Formula	Space group	Case	Functional	Free-carrier plasma frequency ωp [eV]
orthorhombic CaMoO3	-	wavelength: 633, thickness: 10	PBEsol, from the optical spectrum	3.99
PdBr2F	Immm	-	r²SCAN, from the optical spectrum	3.26
TlHfS2	P63/mmc	-	r²SCAN, from the optical spectrum	3.47
PtCu2Bi	F-43m	wavelength: 633, thickness: 10	PBEsol, from the optical spectrum	5.30
1T-Nb2CS2	-	-	r²SCAN+rVV10, from the optical spectrum	3.88
Mg3Pd4Ga	Im-3m	wavelength: 633, thickness: 10	PBEsol, from the optical spectrum	5.66
SrNiCuSi	R3m	wavelength: 633, thickness: 10	PBEsol, from the optical spectrum	5.05
YNi2Ge2	I4/mmm	-	r²SCAN, from the optical spectrum	4.97